First-principles data

Cs2NbBr6 (Fm-3m); r2SCAN+rVV10; average atomic basin volume of cesium from Bader analysis: 36.6 Å^3; average atomic basin volume of niobium from Bader analysis: 13.2 Å^3; average atomic basin volume of bromine from Bader analysis: 36.4 Å^3
Cs2VW3O12 (R-3m); r2SCAN+U; average atomic basin volume of cesium from Bader analysis: 35.3 Å^3; average atomic basin volume of vanadium from Bader analysis: 6.7 Å^3; average atomic basin volume of tungsten from Bader analysis: 8.5 Å^3; average atomic basin volume of oxygen from Bader analysis: 13.8 Å^3
CaO3Te (#62); r2SCAN; average atomic basin volume of calcium from Bader analysis: 12.0 Å^3; average atomic basin volume of tellurium from Bader analysis: 17.3 Å^3; average atomic basin volume of oxygen from Bader analysis: 15.4 Å^3
Cs3S3Si (#12); r2SCAN+rVV10; average atomic basin volume of cesium from Bader analysis: 38.2 Å^3; average atomic basin volume of silicon from Bader analysis: 9.6 Å^3; average atomic basin volume of sulfur from Bader analysis: 36.5 Å^3
Al3In4MgSr2 (#115); r2SCAN; average atomic basin volume of strontium from Bader analysis: 21.3 Å^3; average atomic basin volume of magnesium from Bader analysis: 8.2 Å^3; average atomic basin volume of indium from Bader analysis: 36.0 Å^3; average atomic basin volume of aluminum from Bader analysis: 20.8 Å^3
Ir2NbNi (#123); r2SCAN; average atomic basin volume of niobium from Bader analysis: 11.3 Å^3; average atomic basin volume of nickel from Bader analysis: 10.8 Å^3; average atomic basin volume of iridium from Bader analysis: 17.1 Å^3
Ba2Ge2O8Ti (#100); r2SCAN; average atomic basin volume of barium from Bader analysis: 25.5 Å^3; average atomic basin volume of titanium from Bader analysis: 7.9 Å^3; average atomic basin volume of germanium from Bader analysis: 8.4 Å^3; average atomic basin volume of oxygen from Bader analysis: 16.3 Å^3
Br6GeInSc (#149); r2SCAN+rVV10; average atomic basin volume of scandium from Bader analysis: 10.5 Å^3; average atomic basin volume of indium from Bader analysis: 30.6 Å^3; average atomic basin volume of germanium from Bader analysis: 17.3 Å^3; average atomic basin volume of bromine from Bader analysis: 38.4 Å^3
Pd5Sb (Cmmm); r2SCAN; average atomic basin volume of palladium from Bader analysis: 15.6 Å^3; average atomic basin volume of antimony from Bader analysis: 16.5 Å^3
ScZr3 (#59); r2SCAN; average atomic basin volume of scandium from Bader analysis: 13.7 Å^3; average atomic basin volume of zirconium from Bader analysis: 26.9 Å^3
Co3FeIr4 (#139); r2SCAN; average atomic basin volume of iron from Bader analysis: 9.2 Å^3; average atomic basin volume of cobalt from Bader analysis: 9.6 Å^3; average atomic basin volume of iridium from Bader analysis: 16.1 Å^3
Rh9Sc2Y (#166); r2SCAN; average atomic basin volume of yttrium from Bader analysis: 14.5 Å^3; average atomic basin volume of scandium from Bader analysis: 11.1 Å^3; average atomic basin volume of rhodium from Bader analysis: 17.7 Å^3
Rb2HgBr (Cmcm); r2SCAN+rVV10; average atomic basin volume of rubidium from Bader analysis: 33.1 Å^3; average atomic basin volume of mercury from Bader analysis: 49.3 Å^3; average atomic basin volume of bromine from Bader analysis: 51.2 Å^3
FPSi (#160); r2SCAN+rVV10; average atomic basin volume of silicon from Bader analysis: 6.8 Å^3; average atomic basin volume of phosphorus from Bader analysis: 31.3 Å^3; average atomic basin volume of fluorine from Bader analysis: 18.7 Å^3
Bi2Br2SeTe (#156); r2SCAN+rVV10; average atomic basin volume of bismuth from Bader analysis: 24.8 Å^3; average atomic basin volume of tellurium from Bader analysis: 41.4 Å^3; average atomic basin volume of selenium from Bader analysis: 35.1 Å^3; average atomic basin volume of bromine from Bader analysis: 36.9 Å^3
BeCsPaSe4 (#11); r2SCAN+rVV10; average atomic basin volume of cesium from Bader analysis: 37.6 Å^3; average atomic basin volume of beryllium from Bader analysis: 2.3 Å^3; average atomic basin volume of protactinium from Bader analysis: 20.0 Å^3; average atomic basin volume of selenium from Bader analysis: 33.4 Å^3